formula  case  functional  remark  lower limit of the ALD temperature window (scanned from 50 to 400 °C) [°C]  highest temperature of the ALD window, scanned from 50 to 400 °C [°C]
thermally activated ALD of MoSi2 on the silicon-terminated (10-11) plane of its hexagonal form, dosing MoI4 and then Si3H8  doses: 10 Pa for 2 s then 100 Pa for 10 s, with 5 s purges  a mean-field microkinetic model on optB88-vdW//rev-vdW-DF2 (worse than guessing on published processes)  this model missed its lab check; growth from the precursor alone may be false; saturation is unsure, as dense layers rebuild the surface; a dose's limit may be the assumed depth at some temperatures  125  175